DFT results

Compound & Symmetry & Case & Method & Result \\
\hline
Co4Cu5 & I4/mmm & on the lattice of Pd4Cu5 & GGA-PBEsol & mean distance to the nearest neighbour 2.583 Å; mean distance from the Co site to its 12 nearest neighbours 2.629 Å \\
Cu4ZnGa3 & R-3m & fixed Co4ZnGa3 cell & r2SCAN meta-GGA & mean distance to the nearest neighbour 2.442 Å; mean distance from the Cu site to its first shell of neighbours 2.562 Å \\